DFT results

compound, case, functional, remark, result
reduced-density amorphous InGaZnO4 (ρ = 5.53 g cm⁻³), "O atom (bonded to 2 In and 2 Zn; 2.70 Å from the defect) at interstitial H (charge +1; as a hydroxyl; nearest metals In at 2.6 Å, In at 2.6 Å, Ga at 2.8 Å, Zn at 3.1 Å and In at 3.1 Å)", r²SCAN, "not checked against measurements; a learned potential made the glass; includes a lasting rearrangement of the glass; without the cell's charged background, about 0.2 eV higher per unit of positive charge; with the core hole its sign may differ", "initial-state O 1s core-level binding energy shift relative to the O average in the defect-free film -0.33 eV; ΔEB(O 1s, initial state) with respect to the same site in the defect-free cell -0.15 eV"
"hydroxylated monoclinic HfO2(-111), with 2.3 terminal OH, 2.3 bridging OH and 2.3 H2O per nm²", "band of the torsion of OH2 bonded to Hf (3 modes per cell), 1.3 nm² cell", PBEsol, such values missed their lab check in r2SCAN+rVV10, ω_harm (intensity-weighted mean) 537 cm⁻¹
"HBr on H-terminated Si(111), all top-layer Si dangling bonds capped by H", "non-dissociative adsorption, θ = 0.87 nm⁻²", r²SCAN+rVV10, -, "distortion energy of the surface on adsorption 0.00 eV; adsorbate strain energy (distortion/interaction analysis) 0.00 eV; adsorbate-slab interaction energy, excluding deformation energies -0.13 eV; non-local dispersion part of the adsorption energy -0.08 eV; ΔZPE_ads 0.02 eV; maximum adsorbate vibrational wavenumber (harmonic approximation) 2516 cm⁻¹"
"dehydrated amorphous SiO2 with strained, exposed Si sites and 1.4 free OH/nm²", "surface O atom (bonded to Si, and to Zr of the adsorbate; 0.4 Å below the adsorbate-free surface's top heavy atom) beside reacted Zr(NEtMe)4 (split into C9H24N3Zr (on O and Si) and C3H8N (on Si)), surface coverage 0.69 nm⁻²", r²SCAN ΔSCF on r²SCAN+rVV10 geometries, "its lab check passed, but had no case like this; one small patch, and a learned potential made the glass; the surface is metastable, as it has a lower form; other products may be lower", binding energy Eb of the oxygen 1s level with respect to the vacuum level of the surface without adsorbates (calibrated to one measured line) 535.34 eV; XPS chemical shift of O 1s from the substrate component -2.83 eV; initial-state component of the O 1s binding energy shift with respect to the substrate line -1.92 eV; final-state contribution to the O 1s core-level shift relative to the substrate peak -0.91 eV
amorphous Al2O3 surface with an OH density of 7.2 nm⁻², "reaction O-H* + Mo(NtBu)2(NMe2)2 → O-Mo(NtBu)(NHtBu)(NMe2)2* (Mo(NtBu)2(NMe2)2 = bis(tert-butylimido)bis(dimethylamido)molybdenum), slab cell with a surface area of 2.22 nm²", optB88-vdW//r²SCAN+rVV10, "r2SCAN+rVV10 missed its lab check on barriers; a lower path may exist; a proton moves first, over the path's highest saddle; includes a surface proton's move; one patch of a glass that a learned potential made; the slab has a lower form", activation barrier from the adsorbed state 0.01 eV
the aqueous oxidation of the Ge-Si bond of Ge(SiH3)(OH)2-SiH3 (a cluster model of SiGe) by H2O2, "1 further explicit water, etchant at 1 mol/L, multistep oxidation", LC-ωPBE-D3(BJ)/SMD//B3LYP-D4, this method missed its lab check; ωB97M-V's barriers for Ge and SiGe are far above those from measured etch rates, "overall free-energy barrier ΔG‡ (25 °C, largest climb from the reactants or any earlier minimum) 120.5 kJ/mol; lg(k/s⁻¹) per bond from Eyring theory at 25 °C and c(etchant) = 1 mol/L -8.3"
W(110) with 0.9×10¹⁴ Cl/cm² on its terrace, "etch step *WO2Cl + *Cl → WO2Cl2(g) (the W is an adatom, and takes Cl from the terrace), A = 1.13 nm² per surface cell", r²SCAN+rVV10, not checked against measurements; a higher saddle may lie on the way, "Ea (relative to an intermediate) 0.83 eV; energy barrier of the back reaction from an intermediate 0.25 eV; overall energy barrier, desorption included (largest energy rise from any state to any later state) 5.33 eV"
bare molybdenum(110), "reaction C4H9S* + H2O → BuSH + OH* at a full inhibitor layer of butanethiol (bound by BuSH → C4H9S* + ½ H2; 5.9 per nm²), 1.54 nm² supercell, gas pressure 10 Pa", transition-state theory on optB88-vdW//r²SCAN+rVV10, r2SCAN+rVV10 missed its lab check on layers' densities and losses, EA (Arrhenius) for volatile product desorption at 250 °C 1.28 eV; common logarithm of k_des in s⁻¹ for the volatile product at 250 °C 7.1